Calculated properties

## Ga4PAs2Sb (P-4m2, tetragonal), nitrogen-on-arsenic substitution, 1 of 8 replaced
r²SCAN results
substitution energy: 1.38 eV

## Sr2ZnO3 (Pnma, orthorhombic), sulfur-on-oxygen substitution (site 1 of 3), 1 of 24 replaced
HSE results
remark: doubtful: it includes the strain energy of another functional's geometry
substitution energy: 1.65 eV

## HfZr3C4 (R-3m, rhombohedral), nitrogen-on-carbon substitution (next to 6 Zr), 1 of 16 replaced
r²SCAN results
substitution energy: -2.27 eV

## GaAl5N5P (R3, rhombohedral), boron-on-aluminum substitution (site 1 of 3), 1 of 10 replaced
rMS-RPBEl results
remark: doubtful: it includes the strain energy of another functional's geometry
substitution energy: 1.74 eV

## NiCu7Zn4 (P-1, triclinic), gold-on-copper substitution (next to 7 Cu, 2 Ni and 3 Zn), 1 of 14 replaced
GGA-PBEsol results
substitution energy: -0.05 eV

## Na2BaMgP2O8 (P-3, trigonal), sulfur-on-oxygen substitution (5-fold site), 1 of 24 replaced
LDA results
remark: doubtful: it includes the strain energy of another functional's geometry
substitution energy: 3.68 eV

## Cu2CdSnS2Se2 (Fmm2, orthorhombic), lead-on-tin substitution, 1 of 4 replaced
r2SCAN+rVV10 results
substitution energy: 0.74 eV

## Hf3S2Te4 (P3m1, trigonal), iodine-on-tellurium substitution (site 1 of 4), 1 of 16 replaced
r2SCAN+SOC results
remark: doubtful: it includes the strain energy of another functional's geometry
substitution energy: -0.08 eV

## Hf2TiGeO8 (P2/m, monoclinic), lanthanum-on-hafnium substitution, 1 of 4 replaced
HSE results
remark: doubtful: it includes the strain energy of another functional's geometry
substitution energy: 3.58 eV

## MnFeAs (F-43m, cubic), zinc-on-manganese substitution, 1 of 8 replaced
SevenNet-l3i5 (machine-learned potential) results
substitution energy: 1.34 eV

## Hf3Zr2N5 (I4/mmm, tetragonal), oxygen-on-nitrogen substitution (next to 1 Hf and 5 Zr), 1 of 25 replaced
r2SCAN+D3(BJ) results
remark: doubtful: it includes the strain energy of another functional's geometry
substitution energy: -1.29 eV

## YScO3 (R3), Pb substituting for Sc (site 2 of 2), 1 in 8
LDA results
remark: doubtful: it includes the strain energy of another functional's geometry
substitution energy: 7.06 eV